formula, space group, system, method, remark, result
monoclinic V2W3C2N3, Pm, (001) in-plane biaxial strain of +3%, CHGNet 0.3.0 (machine-learned potential), -, strain energy 19.75 meV/atom; direction-averaged in-plane stress σ_ip (positive for tension) 10.83 GPa
tetragonal zirconium titanium nitride (ZrTi4N5), I4/m, (001) in-plane biaxial strain of +1%, GFN1-xTB (tight binding), -, strain energy 2.858 meV/atom; direction-averaged in-plane stress σ_ip (positive for tension) 3.965 GPa
GeSi3, Pmc21, +4.5% shear strain between [001] and [100], Tersoff (force field), -, strain energy 6.273 meV/atom; shear stress component 2.153 GPa
Ruddlesden-Popper strontium orthostannate, I4/mmm, (001) in-plane biaxial strain of +1.5%, PET-MAD-S 1.6 (machine-learned potential), -, strain energy 4.395 meV/atom; direction-averaged in-plane stress σ_ip (positive for tension) 3.049 GPa
V2Al5, P4/mbm, -0.5% uniaxial strain along [100], MACE-MPA-0 (machine-learned potential), -, strain energy 0.258 meV/atom; uniaxial stress (tension positive) -1.055 GPa
γ′-Fe4C, -, (001) in-plane biaxial strain of +3%, LDA, doubtful: it includes the strain energy of another functional's geometry, strain energy 54.61 meV/atom
trigonal ruthenium zirconium molybdenum nitride (RuZrMo4N6), P3m1, +1% [1-100] uniaxial strain, SevenNet-0 (machine-learned potential), -, strain energy 0.027 meV/atom; uniaxial stress (tension positive) 1.699 GPa
rhombohedral scandium indium oxide (ScInO3), R32, (0001) in-plane biaxial strain of +1%, SevenNet-0 (machine-learned potential), -, strain energy 2.206 meV/atom; direction-averaged in-plane stress σ_ip (positive for tension) 2.792 GPa
orthorhombic intermetallic WMo, Ama2, (010) in-plane biaxial strain of +0.8%, EAM (force field), -, strain energy 2.993 meV/atom; direction-averaged in-plane stress σ_ip (positive for tension) 3.624 GPa
rocksalt zinc oxide, Fm-3m, +2% [110] uniaxial strain, SevenNet-l3i5+D3(BJ) (machine-learned potential), -, strain energy 2.152 meV/atom; uniaxial stress (tension positive) 3.414 GPa
tetragonal strontium lead titanium oxide (Sr2PbTi3O9), P4/mmm, (001) in-plane biaxial strain of -1%, PET-MAD-S 1.6 (machine-learned potential), -, strain energy 2.767 meV/atom; direction-averaged in-plane stress σ_ip (positive for tension) -3.773 GPa
monoclinic intermetallic IrCo2Pt, C2/m, "(001) in-plane biaxial strain of +2%, no out-of-plane cell relaxation", PBEsol, doubtful, strain energy 17.53 meV/atom